Computed values

We ran PBE on BaCu2Ga (R-3m) and found that its magnetic moment is 0.0 μ_B/atom.

When Cr³⁺ in Cs2LiInF6 is calculated with VASP and PySCF (embedded CASSCF), the ²E energy is 2.442 eV, the Stokes shift energy of the ⁴T_2 level is 0.367 eV and the emission photon energy is 1.354 eV.